compound; symmetry; functional; result
Si7Ge; R3; r²SCAN; "crystallographic density Dx 3.030 g/cm^3; average nearest-neighbor distance 2.355 Å; a-axis lattice constant 9.487 Å; length of lattice vector c 5.680 Å; Ge–neighbour distance averaged over the 4 closest atoms 2.433 Å; Si–neighbour distance averaged over the 4 closest atoms 2.382 Å"
ordered BiSbTe1.5S1.5; Cm; PBE+D3(BJ); "crystallographic density Dx 6.610 g/cm^3; average nearest-neighbor distance 2.808 Å; a-axis lattice constant 19.80 Å; b lattice parameter 4.137 Å; length of lattice vector c 7.090 Å; interaxial angle β in the conventional cell 99.31 °"
Sn3PbSe4; Pm-3m; GGA-PBEsol; "crystallographic density Dx 6.829 g/cm^3; average nearest-neighbor distance 2.990 Å; a-axis lattice constant 5.980 Å; Pb–neighbour distance averaged over the 6 closest atoms 2.990 Å; Sn–neighbour distance averaged over the 6 closest atoms 2.990 Å"
W3Au5; Im-3m; GGA-PBE; "crystallographic density Dx 18.56 g/cm^3; average nearest-neighbor distance 2.815 Å; a-axis lattice constant 6.502 Å; W–neighbour distance averaged over the 8 closest atoms 2.815 Å; Au–neighbour distance averaged over the 8 closest atoms 2.815 Å"
ScTaNb2Re2; Imm2; GGA-PBE; "crystallographic density Dx 11.97 g/cm^3; average nearest-neighbor distance 2.802 Å; a-axis lattice constant 5.301 Å; b lattice parameter 5.459 Å; length of lattice vector c 7.516 Å; Nb–neighbour distance averaged over the 6 closest atoms 2.692 Å"
In3GaTe2SeS; Cm; r2SCAN+D3(BJ); "crystallographic density Dx 5.277 g/cm^3; average nearest-neighbor distance 2.628 Å; a-axis lattice constant 17.24 Å; b lattice parameter 4.072 Å; length of lattice vector c 7.066 Å; interaxial angle β in the conventional cell 98.06 °"
MoAu5; P-3m1; GGA-PBE; "crystallographic density Dx 16.99 g/cm^3; average nearest-neighbor distance 2.788 Å; a-axis lattice constant 4.643 Å; length of lattice vector c 5.658 Å; Mo–neighbour distance averaged over the 8 closest atoms 2.845 Å; Au–neighbour distance averaged over the 8 closest atoms 2.838 Å"
Zr3Cu3PdSi2; P-62m; GGA-PBEsol; "crystallographic density Dx 7.393 g/cm^3; average nearest-neighbor distance 2.506 Å; a-axis lattice constant 6.404 Å; length of lattice vector c 3.964 Å; Cu–neighbour distance averaged over the 9 closest atoms 2.727 Å; Pd–neighbour distance averaged over the 9 closest atoms 2.595 Å"